Computed values

Within DFT-HSE06, a vacancy–carbon defect pair (VSi–CSi) in 4H-carborundum (space group P6_3mc) (hk configuration on Si sites, total magnetic moment 3 μ_B for q = -1 and 2 μ_B for q = -2) (remark: the spin is unsure) is found to have a mass-weighted structural difference ΔQ = (Σ mi ΔR_i²)^½ between charge states -1 and -2 of 0.69 amu^½ Å and a maximum ionic displacement between the -1 and -2 charge states of 0.05 Å.
SiH3CH3* dissociation into SiH2CH3* and H* on the Si-terminated (112) surface of tetragonal MoSi2 with 5.6 preadsorbed I atoms per nm² (periodic surface cell of 1.24 square nanometres) was studied in rev-vdW-DF2 (remark: this method missed its lab check on clean surfaces' barriers; the barrier may be far too high, as the path may not begin at the reactant's lowest pose; the surface itself rearranges; the layer rearranges into a higher form than its reference, and a lower one may exist; the search may have missed a lower arrangement of the layer; it binds differently on the clean surface), where its transition-state destabilisation relative to the clean surface, both energies referenced to the gas (positive = less stable) equals 0.71 eV.
Within harmonic transition-state theory on r2SCAN+rVV10//rev-vdW-DF2, the reaction WOF4* → WOF3* + F* on Si-terminated tetragonal WSi2(112) precovered with 18.5 W per nm² (1.24 nm² cell) (remark: the same calculation in rev-vdW-DF2 missed its lab check on clean surfaces' barriers; the layer is metastable; only an estimate, as no saddle converged; may be too fast, as any rise to the separated fragments isn't counted) is found to have a log10 of the reactive sticking coefficient at 300 °C of 0.0.
The reaction O-Ni(acac)* + H2 → O-NiH* + Hacac (co-reactant's ligand exchange; following O-H* + Ni(acac)2 → O-Ni(acac)* + Hacac; the grafted Ni is bonded to one O and one OH of the surface) on silanol-terminated SiO2(101) in the α-cristobalite structure, αOH = 4.9 OH/nm² (single silanols only) (1.63 nm² simulation cell) was studied in RPBE//r2SCAN+rVV10 (remark: not checked against measurements), where its adsorption energy of the reactant before it reacts (negative values mean binding) equals 0.12 eV, its E_rxn (separated products vs. separated reactants) equals 1.23 eV, its energy change from the separated reactants to the separated products, at the energetically preferred site found equals 1.10 eV, its ΔE_rxn from the separated reactants to the adsorbed products, prior to desorption equals 1.19 eV and its ΔE_des of the gaseous product equals 0.04 eV.
SiHN(C(CH3)(NCH3))(CH3)* → Me-amd* + SiH* on the Co/Si-terminated CoSi2(110) surface (Me-amd: N,N'-dimethylacetamidinate) was studied in harmonic transition-state theory on RPBE//rev-vdW-DF2 (remark: the barrier may be too low, as DFT didn't follow the whole path; an earlier saddle may be higher), where its base-10 logarithm of the forward reaction rate constant in s⁻¹ at 200 °C equals 10.9, its base-10 logarithm of the forward reaction rate constant in s⁻¹ at 300 °C equals 11.3, its base-10 logarithm of the forward reaction rate constant in s⁻¹ at 400 °C equals 11.7 and its base-10 logarithm of the per-site reverse rate constant in s⁻¹ at 300 °C and unit coverages equals 2.3.
H at an interstitial site near the interface between (1-100)-oriented 4H-SiC and its SiO2 overlayer (1.8 Å into the amorphous SiO2 from interface 2, bonded to 1 O at charge +1, bonded to 1 C at charge -1, Fermi level at the VBM of 4H-SiC, against H2 molecules) was studied in DFT-HSE06 (remark: one site in one model; not checked against measurements), where its formation energy, charge state +1 equals -0.95 eV.
an individual Os atom on an uncovered TiN(100) substrate was studied in r2SCAN+rVV10 (remark: this method missed its lab check on metal adatoms; the program warned about an electronic state), where its adatom adsorption energy E_ads (gas-phase atom as zero, negative if bound) equals -4.360 eV.
Within DFT-r2SCAN, the O atom (of those within 4 Å) whose 1s level changes most at an O vacancy (charge +2) in amorphous Ga-Zn mixed oxide with a molar Ga-to-Zn ratio of 2:1 (remark: such values missed their lab check; a learned potential made the glass; some sites include a lasting rearrangement of the glass) is found to have a mean ¹⁷O abs(C_Q), 9 sites bonded to 3 Ga of 6.08 MHz, a mean magnitude of the ¹⁷O quadrupolar coupling constant C_Q over the 3 sites coordinated by 3 Ga and 1 Zn of 3.71 MHz and a mean magnitude of the ¹⁷O quadrupolar coupling constant C_Q over the 3 sites coordinated by 1 Ga and 3 Zn of 4.22 MHz.
Within RPBE//rev-vdW-DF2, Ni(acac)2(ads) + O(ads) → Ni(acac)(ads) + CH3C(O)2CHC(CH3)O(ads) on Ni(111) (acac: acetylacetonate) (remark: this method puts whole depositions too far uphill) is found to have a reaction energy for separately adsorbed reactants and products of 0.10 eV.
Within PBEsol + non-self-consistent spin-orbit coupling on rescaled r2SCAN geometries, a free-standing 1.05 nm thick (10-11) film of rhenium (Re) (space group P6_3/mmc) (slab of 10 atomic layers cleaved to leave Re 0.35 Å above the underlying plane on each face) is found to have a g(EF), electronic density of states per atom at the Fermi level of 0.834 states/(eV atom).
Within ωB97M-V/C-PCM//B3LYP-D4 with no outer waters, aqueous complex formation ([Ge(H2O)4]^2+ + C4H4O6^2- = [Ge(C4H4O6)(H2O)] + 3 H2O) (ligand, in any protonation state: L-tartrate) (remark: the same calculation in ωB97M-V/SMD missed its lab check) is found to have a log K for binding at 25 °C of 37.6.
Within detailed balance with unit sticking on rev-vdW-DF2, AlH3(N(CH3)3) adsorbed on Al/Cu-terminated θ-CuAl2(101) (remark: this method missed its lab check on binding energies; a bond is so stretched that an adsorbate may be little more than its pieces) is found to have a log10 of the rate constant for desorption in s⁻¹ at 200 °C of 5.3, a log10 of the rate constant for desorption in s⁻¹ at 300 °C of 7.4 and a log10 of the rate constant for desorption in s⁻¹ at 400 °C of 8.8.
Within HSE06 ΔSCF on r2SCAN+rVV10 geometries, a Si atom (bonded to 2 N and 2 C) of intact adsorbed SiMe2(NMe2)2 on bare MgO(100) (coverage 0.71 per nm²) (remark: its lab check passed, but had no case like this) is found to have a Si 2p3/2 binding energy (referenced to the vacuum level of the adsorbate-free surface, calibrated to one measured line) of 106.28 eV.
Within LAK on r2SCAN geometries, a Zn atom (bonded to 4 O at 1.94 to 2.08 Å) (the higher in coupling of 2 such) in amorphous In-Ga-Zn oxide (In:Ga:Zn = 1:2:1) (defect-free, quenched sample 7) (remark: such values missed their lab check; a learned potential made the glass; the sign means little, as η is near 1) is found to have a QCC C_Q for Zn-67 of 22.7 MHz.
Within ωB97M-V with measured sublimation enthalpies, the reaction Ir(EtCp)(chd)(g) + 3/2 O3(g) → Ir(s) + cyclo[C(CHCH3)CHCHCHCH](g) + C6H6(g) + 3/2 O2(g) + 3/2 H2O(g) (chd: 1,3-cyclohexadiene) (remark: this method missed its lab check) is found to have a 298 K reaction enthalpy of -5.81 eV.
A lanthanum–lanthanum defect pair (LaZr–LaHf) in hafnium zirconate (HfZrO4) (space group Pc) (polar orthorhombic phase, Hf and Zr in alternate (001) planes, charge -1, spin 1/2, about C1 symmetry, nucleus: Hf with 7 O at 2.11 to 2.15 Å, 2.14 Å from the atom with the most spin) was studied in PBEsol on HSE06 geometries (remark: this charge is never the stable one; the defect's images may have set the spin's place), where its atomic spin population (Voronoi partitioning) equals -0.006 electrons.
A Zn atom (bonded to 4 O; 3.96 Å from the defect) at an O vacancy (charge +2; the missing O was bonded to 4 In; nearest metals In at 1.7 Å, In at 2.5 Å, In at 2.7 Å, In at 2.7 Å and Zn at 3.5 Å) in amorphous In-Zn mixed oxide with a molar In-to-Zn ratio of 1:1 was studied in HSE06 on r2SCAN geometries (remark: such values missed their lab check; a learned potential made the glass; the structure isn't a minimum in HSE06), where its QCC C_Q for Zn-67 equals -18.1 MHz.
An ordered monolayer of the amine C4H11N (R-NH2 → RNH2*, R = butyl) on bare θ-TaN(0001), ending in Ta (5.38 molecules per nm², 2 per cell) was studied in optB88-vdW on rev-vdW-DF2 geometries (remark: not checked against measurements; noisy by about 0.05 eV), where its work function Φ of the uncoated substrate equals 5.26 eV.
The recoil ejection of SiF from the surface of (111)-oriented Si slab terminated with one Cl per top atom and then given 0.9 F-for-Cl substitutions per nm² (1.15 nm² cell, 0 K, initial velocity along the outward normal given to the whole SiF unit, which is anchored by 3 Si-Si bonds and whose Si sits 2.07 Å below the top atom) was studied in HSE06 on r2SCAN geometries (remark: the same calculation in r2SCAN missed its lab check on differences between elements' cohesive energies), where its frozen-fragment dissociation energy for loss of neutral SiF equals 6.28 eV.
Within r2SCAN with semicore states, an O atom (bonded to 2 In and 2 Zn at 2.00 to 2.25 Å) in amorphous In-Zn mixed oxide with a molar In-to-Zn ratio of 2:1 (defect-free, melt-quenched sample 5) (remark: such values missed their lab check; a learned potential made the glass) is found to have a ¹⁷O quadrupole coupling constant (C_Q) of 1.91 MHz.
Within DFT-r2SCAN, a copper–yttrium defect pair (Cu_i–Y_Hf) in monoclinic hafnium(IV) oxide (defect charge of +2) is found to have a mean Bader charge on 2 O atoms at 1.4 Å from the defect centre of -1.17 e, an O Bader charge (one atom, 2.3 Å from the defect center) of -1.36 e, an O Bader charge (one atom, 2.6 Å from the defect center) of -1.31 e, a Hf Bader charge (one atom, 2.8 Å from the defect center) of 2.61 e, an O Bader charge (one atom, 2.8 Å from the defect center) of -1.37 e and an O Bader charge (one atom, 3.0 Å from the defect center) of -1.36 e.
Within r2SCAN+rVV10, the reaction Na-O + HF → Na-F + H-O of one molecule with one Na-O bond in amorphous Na2Si2O5 (at one 2.24 Å bond picked as typical, with the attacked Na bonded to 5 O, and the leaving O to 1 Si and 4 Na at angles of 96°, 99°, 101° and 170° to the bond) (remark: a learned potential made the glass) is found to have a computed E_LUMO − E_HOMO at Γ for the starting cell without the molecule of 4.05 eV.
an antiparallel bilayer of GaSe-type AlSe on GaSe in AbbA AccA stacking (atomic planes listed from the bottom, A/B/C for anions, layers strained to share one in-plane unit cell) was studied in rev-vdW-DF2 (remark: not checked against measurements; sensitive to the choice of valence shells), where its relative stacking energy (reference: AbbA BaaB) equals 63.87 meV per unit cell and its van der Waals gap (distance between facing atomic planes) equals 3.862 Å.
Interstitial B in NbC (space group Fm-3m) (most stable site, B next to 3 C and 1 Nb) was studied in DFT-r2SCAN, where its shortest B-C interatomic distance equals 1.66 Å, its shortest B-Nb interatomic distance equals 2.09 Å and its distance between the B atom and the closest Nb site of the perfect lattice equals 1.62 Å.